First-principles data

| Formula | Symmetry | Theory | Remark | Result |
|---|---|---|---|---|
| ZrCu₈In₃ | R3m | r2SCAN | - | incompressibility 129 GPa |
| C₁₂H₈Br₂O₂S | C2/c | r2SCAN+SOC | - | VB spin splitting 0.00 meV; valence-band linear Rashba/Dresselhaus spin-splitting coefficient 0.00 eV Å; spin-splitting energy ΔE (CB) 0.00 meV; SOC-induced spin-splitting parameter α (conduction band) 0.00 eV Å |
| LiSrC₃O₃N₃ | C2/c | r2SCAN | - | E_hull 0.0 meV/atom; atomization energy per atom 5.77 eV atom⁻¹; crystal density 3.05 g/cm3 |
| Ca3Mn2O8 | R-3m | r2SCAN+U | - | in-plane electron effective mass m*ab 2.3 m₀; electron mass parallel to the c-axis 18 m₀ |
| BaPbGeS₄ | P2₁/m | r2SCAN+rVV10 | - | Ba 5p orbital occupancy per atom 6.0; centroid of the occupied Ba 5p PDOS (E_VBM = 0) -12.08 eV; Pb 6s orbital occupancy per atom 2.0; centroid of the occupied Pb 6s PDOS (E_VBM = 0) -6.44 eV; Pb 6p orbital occupancy per atom 1.4; Ge 4s orbital occupancy per atom 1.2 |
| La₄GeAs₂Te | P2/m | HSE06 | - | bandgap calculated with spin–orbit coupling (SOC) 0.00 eV |
| Fr₄HgP₂ | R3̄m | r2SCAN+rVV10 | - | enthalpy of formation -0.44 eV atom⁻¹ |
| Nb₅Cu | Cmmm | r2SCAN | - | interband ε2 at 0.5 eV 117; interband ε2 at 0.75 eV 76; interband ε2 at 1 eV 62; interband ε2 at 1.25 eV 45; interband ε2 at 1.5 eV 37; interband ε2 at 2 eV 26 |
| SrMg₂F₆ | P3̄1m | r2SCAN | - | band gap pressure coefficient 79.0 meV/GPa; calculated derivative of the band gap with respect to ln V -5.76 eV; calculated logarithmic volume derivative of the minimum direct bandgap -5.50 eV; B 73.0 GPa |
| K₃US₄ | P2/c | r2SCAN+rVV10 | - | Bader volume averaged over K sites 21.6 Å³; Bader volume averaged over U sites 18.8 Å³; Bader volume averaged over S sites 35.3 Å³ |
| Ca₂PtAs₂ | C2/m | r2SCAN | - | volume-specific absorption cross-section σ_abs/V of a small sphere in H₂O (400–700 nm) 14 μm²/μm³; volume-specific absorption cross-section σ_abs/V of a small sphere in H₂O (700–1350 nm) 5.7 μm²/μm³ |
| CsAsF₆ | R3̄ | r2SCAN | - | elastic constant C11 29.9 GPa; elastic constant C12 8.9 GPa; elastic constant C13 5.7 GPa; elastic constant C33 36.6 GPa; elastic constant C44 2.6 GPa; elastic constant C14 0.6 GPa |
| FrSbCl6 | C2/c | r2SCAN+rVV10 | - | conduction-band effective mass 2.20 m₀ |
| Mn₃O₄(OH)₂ | C2/m | HSE06 | - | calculated E_gap 2.62 eV |
| Hf₃Pd₂CuAl₃ | P6̄2m | r2SCAN | - | average imaginary part of the interband relative permittivity (800–2500 nm) 39 |
| SrLa₂SnO₆ | R3 | r2SCAN | - | minimum tin–oxygen bond distance d_min 2.08 angstrom; minimum lanthanum–oxygen bond distance d_min 2.34 angstrom; minimum strontium–oxygen bond distance d_min 2.40 angstrom |
| CrMnRhZn | F4̄3m | r2SCAN | - | G-modulus 61.3 GPa; Young's modulus 160 GPa; negative ratio of transverse to axial strain 0.31; crystal density 8.24 g/cm3; B 139 GPa; AU 2.5 |
| ScTi₂NbN₄ | P2/m | r2SCAN | - | elastic constant C11 517 GPa; elastic constant C12 159 GPa; elastic constant C13 175 GPa; elastic constant C22 507 GPa; elastic constant C23 174 GPa; elastic constant C33 496 GPa |
| K₃Tb₃HfS₈ | R3̄m | r2SCAN+rVV10 | - | VB1–VB2 splitting 0.00 eV |
| YSi4B18C | C2/m | r2SCAN shifted to the HSE06 gap | - | n(589 nm) at 37° from c 3.22; real part of the refractive index for E ∥ b at 589 nm 3.33; real part of the refractive index at 589 nm with the electric field 52° off the a axis 3.37 |
| KSmP4O12 | C2/c | r2SCAN | 4f levels left out | E_hull 0.0 meV/atom; crystal density 3.48 g/cm3 |
| Y₂Sc₂C | P3̄m1 | r2SCAN | - | enthalpy of formation -0.27 eV atom⁻¹ |
| Co3Ga2 | P4/mmm | r2SCAN | - | nearest-neighbour Co–Co distance 2.43 angstrom; minimum cobalt–gallium bond distance d_min 2.47 angstrom |
| Y2Co3NiP4 | P-4m2 | r2SCAN | - | minimum cobalt–phosphorus bond distance d_min 2.20 angstrom; minimum nickel–phosphorus bond distance d_min 2.32 angstrom; minimum yttrium–phosphorus bond distance d_min 2.95 angstrom |